Calculated properties

| crystal | symmetry | case | method | remark | result |
|---|---|---|---|---|---|
| amorphous Ga-Zn oxide (Ga:Zn = 1:2) | - | O atom (of a hydroxyl; neighbours Ga at 1.94 Å (which has 3 O), Ga at 1.99 Å (5 O); H at 0.974 Å; 0.97 Å from the defect) at interstitial H (charge -1; as a hydroxyl; nearest metals Ga at 2.3 Å, Ga at 2.5 Å, Ga at 2.5 Å, Zn at 3.0 Å and Zn at 3.5 Å) | LAK ΔSCF on r²SCAN geometries | a learned potential made the glass; metals trap two of the electrons, and in HSE06 such forms are almost never as stable as charge +1; without the cell's charged background, about 0.2 eV higher per unit of positive charge | ΔBE(O 1s) relative to the O mean in the defect-free film 0.80 eV |
| baddeleyite (zirconium dioxide) | - | F-Ga pair (F(i)–Ga(Zr)), charge 0, on the O site with 3 Zr at 2.05 to 2.16 Å | DFT-r2SCAN | such values missed their lab check | initial-state O 1s core-level binding-energy shift relative to the perfect crystal (single atom 2.0 Å from the defect center, lower value of the 2 inequivalent sites at that distance) 0.18 eV; initial-state O 1s core-level binding energy shift relative to the pristine crystal for an atom 2.0 Å from the defect center (higher value of 2 inequivalent site types at that distance) 2.29 eV; O 1s EB(defective) − EB(pristine) in the initial-state picture for an atom 2.3 Å from the defect centre 0.17 eV; O 1s EB(defective) − EB(pristine) in the initial-state picture for an atom 2.7 Å from the defect centre -0.14 eV; initial-state O 1s core-level binding-energy shift relative to the perfect crystal (single atom 2.9 Å from the defect center, lower value of the 2 inequivalent sites at that distance) -0.34 eV; initial-state O 1s core-level binding energy shift relative to the pristine crystal for an atom 2.9 Å from the defect center (higher value of 2 inequivalent site types at that distance) 0.02 eV |
| F at the (10-13)[1-210] symmetric tilt grain boundary in hcp Ru | - | 1.5 solute atoms per nm² | DFT-r2SCAN | this method missed its lab check | solute segregation energy from its most stable site in bulk Ru to the most favourable segregation site (negative for exothermic segregation) -1.56 eV |
| gas-phase reaction Ru(cyclo[CHCHCHCHN])(EtCp) + Si(O)(OSiH3)3 → Ru(cyclo[C(CHCH3)CHCHCHCH])(cyclo[CHCHCHCHN]) + Si(OH)(OSiH3)3 | - | second reactant: a molecular model of a non-bridging oxygen, which is an Si-O radical; surface modeled: silica | ωB97M-V//ωB97X-D3(BJ) | not checked against measurements | enthalpy change from reactants to products at 298 K -125.8 kJ/mol; ΔGr at 1 bar and 100 °C -127.9 kJ/mol; ΔGr at 1 bar and 200 °C -128.8 kJ/mol; ΔGr at 1 bar and 300 °C -130.0 kJ/mol; ΔGr at 1 bar and 400 °C -131.3 kJ/mol |
| product complex (PC) for the ligand exchange SnCl2(g) + AlI3(g) → SnClI(g) + AlClI2(g) | - | singlet | PW6B95-D3(BJ)//ωB97X-D3(BJ) | not checked against measurements | H_rel (298 K, separated reactants as zero) -157.1 kJ/mol |
| amorphous In-Ga-Zn oxide (In:Ga:Zn = 2:1:3) | - | O atom (bonded to 4 In; 2.72 Å from the defect) at interstitial H (charge -1; as a hydroxyl; nearest metals Zn at 2.2 Å, In at 2.4 Å, In at 2.6 Å, Zn at 2.7 Å and Zn at 2.8 Å) | HSE06 on r²SCAN geometries | such values missed their lab check; a learned potential made the glass; it may ionize in a larger cell; metals trap two of the electrons, and in HSE06 such forms are almost never as stable as charge +1 | ¹⁷O NMR quadrupolar coupling parameter C_Q -1.16 MHz |
| H-terminated Ge(111) (one H per surface Ge atom) | - | etch step (*Ge)SiHF2 → *GeH + SiF2(g) (SiF2 leaving), 1.25 nm² cell | transition-state theory on HSE06-D3(BJ)//r²SCAN+rVV10 with a CCSD(T) cluster correction | r2SCAN+rVV10 missed its lab check on barriers | barrier-crossing rate constant at 25 °C, expressed as log10(k/s⁻¹) -30.7; barrier-crossing rate constant at 250 °C, expressed as log10(k/s⁻¹) -11.9; barrier-crossing rate constant at 600 °C, expressed as log10(k/s⁻¹) -1.9 |
| F-43m BAs host with selenium incorporated at 1.56% of the arsenic lattice positions (5.7×10²⁰ cm⁻³) | - | periodic array of neutral dopants, at the undoped r2SCAN lattice, no spin-orbit coupling | DFT-r2SCAN | not checked against measurements | Fermi velocity relative to that of the undoped band, corrected for supercell zone folding 0.96; Fermi-surface spectral weight of the unfolded band 80 %; proportion of the band's wavefunction weight on Se sites at E = EF 5.6 %; contribution of the replaced host atom to the band at the Fermi surface before doping 0.9 % |
| an isolated pair of neutral Ru and Pb atoms | - | lowest electronic state found, head-on collision, by centre-of-mass energy | scalar-relativistic CCSD(T) | not checked against measurements; lacks spin-orbit coupling, which matters here; a point of its curve is missing; less sure, as one determinant describes the pair poorly | distance of closest approach at 30 eV 1.534 Å |
| reaction NH3(a) + O(a) → NH2(a) + OH(a) on Sc/Si-terminated (010) ScSi (axis setting c < a < b) | - | - | harmonic transition-state theory on r²SCAN+rVV10//rev-vdW-DF2 | the same calculation in rev-vdW-DF2 missed its lab check on barriers; a lower minimum lies just before the saddle | log10 of the forward rate constant in s⁻¹ at 200 °C, per site at unit coverages 9.1; log10 of the forward rate constant in s⁻¹ at 300 °C, per site at unit coverages 9.5; log10 of the forward rate constant in s⁻¹ at 400 °C, per site at unit coverages 9.8 |
| reactant complex (RC) of the oxidative addition RhH(CO)3(g) + CH3CH2I(g) → RhH(C2H5)I(CO)3(g) | - | singlet | PBE0-D3(BJ)//ωB97X-D3(BJ) | not checked against measurements | H_rel (298 K, separated reactants as zero) -35.7 kJ/mol |
| non-crystalline In-Ga oxide of metal composition In:Ga = 2:1 | - | O atom (bonded to 1 In and 2 Ga; 3.55 Å from the defect) at an O vacancy (charge +2; the missing O was bonded to 2 In and 1 Ga; nearest metals Ga at 2.0 Å, In at 2.3 Å, In at 2.5 Å, Ga at 2.7 Å and In at 3.0 Å) | DFT-r2SCAN | not checked against measurements; a learned potential made the glass; without the cell's charged background, about 0.2 eV higher per unit of positive charge; with the core hole its sign may differ | initial-state chemical shift of the O 1s binding energy from its mean in the defect-free film -0.26 eV; initial-state chemical shift of the O 1s XPS binding energy from the same atom's defect-free value -0.16 eV |
| the reaction Mo(CH2CHCH2)Cp(CO)2* → Mo(cyclo[CCHCHCHCH])(CH2CHCH2)(CO)2* + H* on Mo(110) precovered with 11.4 O per nm² | - | 1.75 nm² cell | optB88-vdW//rev-vdW-DF2 | the same calculation in rev-vdW-DF2 missed its lab check on clean surfaces' barriers; the layer rearranges into a higher form than its reference, and a lower one may exist; the layer has a lower arrangement that the search missed | energy barrier for the surface reaction from the adsorbed initial state 1.82 eV |
| a-HfO2 on a-InGaZn4O7 | - | O atom (bonded to 3 Zn at 1.97 to 2.06 Å and 1 In at 2.07 Å; 4.4 Å from the defect's centre; 2.8 Å into the amorphous InGaZn4O7 from the interface) at an O vacancy (charge +2; 0.6 Å into the amorphous InGaZn4O7 from the interface) in a stack | PBEsol ΔSCF on HSE06 geometries | atoms' shifts narrowly missed their lab check; one small model of the interface; includes a wider rearrangement of the stack | O 1s chemical shift relative to the same atom in the absence of the defect 0.73 eV; initial-state part of the defect-induced O 1s BE shift (same atom, with vs. without the defect) 0.70 eV; final-state contribution to the O 1s core-level shift relative to the same atom without the defect 0.03 eV |
| zinc-blende boron nitride | - | interstitial Ni (Ni(i)), in the lowest form on its migration path | DFT-HSE06 | not checked against measurements | relaxation volume in charge state 0 15.1 Å^3 |
| non-crystalline Ga-Zn oxide of metal composition Ga:Zn = 1:5 | - | O atom (bonded to 4 Zn; 3.39 Å from the defect) at interstitial H (charge -1; as H on metal; nearest metals Zn at 1.7 Å, Zn at 1.7 Å, Zn at 2.2 Å, Zn at 2.8 Å and Zn at 3.4 Å) | LAK on r²SCAN geometries | such values missed their lab check; a learned potential made the glass; usually not the lowest form at this charge | ¹⁷O NMR quadrupolar coupling parameter C_Q -1.23 MHz |
| strontium-doped Hf0.5Zr0.5O2 in the polar Pca2_1 phase, Sr on 3.12% of cation sites with compensating V_O on 1.56% of O sites | - | (111) film at +2% biaxial strain, one quasi-random Zr16Hf15SrO63 cell, lowest unconstrained path found for polarization reversal in 32 formula units | HSE06 on r²SCAN+rVV10 geometries | not checked against measurements | ferroelectric switching energy barrier 23.6 meV per formula unit |
| uncovered amorphous Al2O3 surface | - | one impact of a neutral 15 eV Ar atom, incident along the normal, aimed at a point 0.1 Å from the highest atom, which is O, on a line that passes 0.10 Å from O at the top and 1.49 Å from Al 0.5 Å below the top, slab at 0 K | r²SCAN molecular dynamics | the total energy wasn't well conserved; one trajectory, not a mean; a learned potential made the glass | final KE of the retained atoms (t = 376 fs) 3.69 eV; final potential energy gain after 376 fs 5.43 eV; energy transferred to the surrounding solid, modelled by damping, over the full 376 fs trajectory 6.35 eV |
| Ge(SiH3)(OH)2–SiH3 + H2O (aqueous Ge–Si cleavage, SiGe cluster model) | - | 6 further explicit waters, in pure water, direct path with no adduct | LC-ωPBE-D3(BJ)/SMD//B3LYP-D4 | this method missed its lab check; the change with temperature is unreliable; ωB97M-V's barriers for Ge and SiGe are far above those from measured etch rates | log10 of the Eyring rate constant per bond (s⁻¹) in pure water at 80 °C -12.6; log10 of the Eyring rate constant per bond (s⁻¹) in pure water at 160 °C -9.7 |
| gaseous Ru(OAc)2 | - | name: bis(acetato)ruthenium | binary-encounter-Bethe (BEB) theory on G0W0 levels//ωB97X-D3(BJ) | not checked against measurements | Maxwell-averaged electron ionisation rate coefficient ⟨σv⟩ at Te = 2 eV 5.9e-16 m³/s; Maxwell-averaged electron ionisation rate coefficient ⟨σv⟩ at Te = 3 eV 4.4e-15 m³/s; Maxwell-averaged electron ionisation rate coefficient ⟨σv⟩ at Te = 5 eV 2.8e-14 m³/s; Maxwell-averaged electron ionisation rate coefficient ⟨σv⟩ at Te = 10 eV 1.4e-13 m³/s |
| Co | Fm-3m | Mn-F pair (Mn on Co's site and F off-centre on a vacant Co site), 108-site supercell, 4.25 Å apart, on lattice sites 3.51 Å apart, sharing no host neighbours, F beside 4 Co | PBEsol on rescaled r²SCAN geometries | the same calculation in r2SCAN missed its lab check on indium's pairs in Cu and Ag; may include binding to the vacancy beside F | binding energy (positive for attraction) -0.018 eV |
| Re (rhenium) | P63/mmc | vacancy-mediated Zr diffusion, on Re's site, paired with a vacancy of Re | PBEsol on r²SCAN geometries | not checked against measurements | Em in the (001) plane 1.84 eV; upper bound on the migration barrier for three-dimensional diffusion 1.92 eV; maximum saddle-point energy of the dopant-moving jumps, with the lowest dopant–vacancy pair as zero 1.84 eV; vacancy–solute binding energy, positive for attraction 0.71 eV |
| a shorted capacitor of polar (Pca21) Hf0.5Zr0.5O2 (111) between Ru(0001) electrodes | - | 6 cation planes thick, ordered alloy, hcp Ru strained to fit the film, abrupt single-domain model, polarization counted from cubic fluorite, with Zr in place of all the outermost cations at its top interface, polarized away from the top interface, at the interface that the polarization points away from | r²SCAN+rVV10 | not checked against measurements | d(outermost film cations–first electrode plane) 2.90 Å; buckling of the first electrode layer 0.15 Å; Q_Bader/A of the electrode's nearer half 1.40 e/nm²; mean Bader charge q_Bader of the film's outermost O -1.25 e; Δz_max of the film's O beyond its outermost cations 0.99 Å |
| Sn adatom on single-layer 1T-PtSe2 | - | - | DFT-PBEsol | the same calculation in r2SCAN+rVV10 missed its lab check on barriers | Ed (hopping, easiest direction) 0.202 eV |
| H/Si0.5Ge0.5(100)-(2×1) at a coverage of one H on each dimer atom | - | etch step (*Ge)(*Si)(*SiH)GeF + HF(g) → (*Ge)(*Si)GeF2 + *SiH2 (HF breaking the Ge-Si dimer bond), at the Ge that starts bonded to F at 1.77, Si at 2.40, Si at 2.46 and Ge at 2.44 Å, whose 2.46 Å bond breaks, 1.22 nm² cell | RPBE//r²SCAN+rVV10 | r2SCAN+rVV10 missed its lab check on barriers; one random arrangement of the alloy | ΔE‡ relative to the adsorbed reactants 1.53 eV; E(TS) − E(separated reactants) 1.34 eV; reverse barrier 1.61 eV |
| C impurity at the bcc W Σ5 (310)[001] symmetric tilt GB | - | interstitial, 3.15 solute atoms per nm² | DFT-r2SCAN | the solute changed the boundary's structure | shortest C-W contact 2.26 Å; net atomic charge of the C solute from Bader analysis -1.60 e; Δδn (normal expansion, relative to clean GB) 0.06 Å |
| (111) surface of nickel with one adatom | - | reaction Ni* + 4 CO(g) → Ni(CO)4(g) at the added Ni atom (originally bonded to 3 Ni), 1.30 nm² cell | r²SCAN+rVV10 | not checked against measurements | overall reaction energy per removed atom -4.27 eV |
| a regular Si-Si bond with added H and OH near the interface of SiO2 on Si0.75Ge0.25(001) strained to Si | - | 1.6 Å into the Si0.75Ge0.25 from interface 1 | DFT-r2SCAN | one site in one model; its depth differs with its charge; this method missed its lab check | relaxed Si-H bond length, charge 0 1.488 Å; harmonic Si-H stretch wavenumber, charge state 0 2128 cm^-1; anharmonic Si–H stretching frequency, charge state 0 2040 cm^-1; harmonic Si-D stretch wavenumber at charge state 0 1531 cm^-1; anharmonic Si-D stretching frequency, charge state 0 1485 cm^-1 |
| rock-salt magnesia | - | substitutional B impurity at the Mg site (B(Mg)), net spin 1 μB at charge 0 and 0 μB at charge -1 | DD-r²SCAN | - | acceptor ionization energy (-/0) 7.47 eV; (-/0) defect level below the bottom of the conduction band 1.15 eV |
| LiTaO3 (lithium tantalate) | R3c | LiNbO3-type structure, in biaxial tension in (11-20), equal strains in the plane, free along its normal | DFT-r2SCAN | past the first instability in r2SCAN | volume strain εV at 8% in-plane biaxial strain 12.2 %; volume strain εV at 10% in-plane biaxial strain 15.6 %; volume strain εV at 12% in-plane biaxial strain 18.4 %; volume strain εV at 14% in-plane biaxial strain 20.8 %; volume strain εV at 15.2% in-plane biaxial strain 22.6 %; volume strain εV at 16% in-plane biaxial strain 23.6 % |
| In_4 adsorbed on pristine CoSi2(111) with an outermost Si-Co-Si trilayer | - | lowest form found, unreacted with the surface | r²SCAN+rVV10 | this method missed its lab check | Eb = [n E_adatom/slab − E_cluster/slab − (n − 1) E_slab]/n -0.14 eV; ΔE for detaching one adatom to infinite separation on the surface -0.18 eV; mean adsorption energy per atom relative to free atoms (positive = exothermic) 3.33 eV; dissociation energy into adsorbed 2-atom and 2-atom clusters -0.14 eV |
| wurtzite aluminum nitride | P63mc | substitutional Mg impurity at the Al site (Mg(Al)), net spin 1 μB at charge 0 and 0 μB at charge -1 | DD-r²SCAN | such values missed their lab check | E(q = 0, Req of q = -1) − E(q = 0, Req of q = 0) 0.72 eV; S (q = 0, from the q = -1 geometry) 11; effective phonon frequency ħΩ for charge state 0 in the 0/-1 configuration coordinate diagram 54 meV; E(q = -1, Req of q = 0) − E(q = -1, Req of q = -1) 0.93 eV; S (q = -1, from the q = 0 geometry) 13; effective phonon frequency ħΩ for charge state -1 in the 0/-1 configuration coordinate diagram 66 meV |